Ba3 K1 Np1 S6 [R$\bar{3}$c, rhombohedral]
functional: r2SCAN+rVV10
distance to the next valence band of its spin: 0.27 eV

Na3Sc3CrO8 [R-3m]
functional: r2SCAN+U
distance to the next valence band of its spin: 0.03 eV

ZnNiTe3O8 [C2]
functional: r2SCAN+U
distance to the next valence band of its spin: 0.03 eV

C$_{12}$H$_{8}$CuMo$_{3}$N$_{4}$O$_{11}$ [P$\bar{1}$, triclinic]
functional: r2SCAN+rVV10
distance to the next valence band of its spin: 0.25 eV